First-principles data

At the LAK on r2SCAN geometries level, a Ga atom (neighbours O at 1.83, 1.85, 1.88 and 1.91 Å; nearest metal Ga at 2.90 Å; 1.93 Å from the defect) at an O vacancy (charge +2; the missing O was bonded to 2 Ga and 1 Zn; nearest metals Zn at 1.9 Å, Ga at 1.9 Å, Ga at 3.0 Å, Zn at 3.3 Å and Ga at 3.5 Å) in amorphous gallium zinc oxide with an atomic Ga:Zn ratio of 2:1 (remark: such values missed their lab check; a learned potential made the glass) shows a quadrupole coupling C_Q of ⁷¹Ga of 18.5 MHz and a field-gradient asymmetry η of 0.20. At the DFT (r2SCAN) level, a Ga atom (bonded to 4 O; to 5 O without the defect; 3.11 Å from the defect) at an O vacancy with one H 2.8 Å away (charge -1; as H on metal; the missing O was bonded to 3 Ga; the metals nearest to the vacant site are Ga at 1.5 Å, Ga at 1.6 Å, Ga at 2.3 Å, Ga at 2.9 Å and Ga at 3.1 Å) in amorphous gallium zinc oxide with an atomic Ga:Zn ratio of 5:1 (remark: such values missed their lab check; a learned potential made the glass; metals trap two of the electrons) shows a quadrupole coupling C_Q of ⁷¹Ga of -20.5 MHz and a field-gradient asymmetry η of 0.81. At the DFT (r2SCAN) level, a Ga atom (bonded to 4 O; 2.57 Å from the defect) at interstitial H (charge -1; as a hydroxyl; nearest metals Ga at 2.5 Å, Ga at 2.6 Å, Ga at 2.8 Å, Ga at 3.0 Å and Ga at 3.2 Å) in amorphous indium gallium oxide with an atomic In:Ga ratio of 1:5 (remark: such values missed their lab check; a learned potential made the glass; metals trap two of the electrons, and in HSE06 such forms are almost never as stable as charge +1; includes a lasting rearrangement of the glass) shows a quadrupole coupling C_Q of ⁷¹Ga of 24.0 MHz and a field-gradient asymmetry η of 0.82. According to DFT (r2SCAN), a Ga atom (bonded to 6 O; 2.54 Å from the defect) at interstitial H (charge +1; as a hydroxyl; nearest metals Ga at 2.5 Å, Ga at 2.5 Å, Ga at 2.6 Å, Ga at 2.8 Å and Ga at 2.8 Å) in a-Ga₂O₃ (remark: such values missed their lab check; a learned potential made the glass) has a quadrupole coupling C_Q of ⁷¹Ga of -10.2 MHz and a field-gradient asymmetry η of 0.18. At the LAK on r2SCAN geometries level, a Ga atom (bonded to 4 O; 3.86 Å from the defect) at an O vacancy holding one H (charge -1; as H on metal; the missing O was bonded to 2 Ga and 1 Zn; nearest metals Zn at 1.6 Å, Ga at 1.7 Å, Ga at 1.9 Å, Ga at 3.2 Å and Ga at 3.2 Å) in non-crystalline In–Ga–Zn oxide with [In]:[Ga]:[Zn] = 1:4:1 (remark: such values missed their lab check; a learned potential made the glass; metals trap two of the electrons, and in HSE06 such forms are almost never as stable as charge +1; the sign means little, as η is near 1) shows a quadrupole coupling C_Q of ⁷¹Ga of -9.6 MHz. According to DFT (r2SCAN), a Ga atom (neighbours O at 1.84, 1.88, 1.95 and 1.97 Å; H at 1.80 Å; nearest metal Ga at 2.76 Å; 1.8 Å from the defect) at interstitial H (charge -1; as H on metal; nearest metals Ga at 1.8 Å, In at 2.0 Å, In at 2.1 Å, Ga at 3.0 Å and Ga at 3.6 Å) in amorphous In-Ga oxide (In:Ga = 1:2) (remark: such values missed their lab check; a learned potential made the glass; usually not the lowest form at this charge) has a quadrupole coupling C_Q of ⁷¹Ga of -18.1 MHz and a field-gradient asymmetry η of 0.41.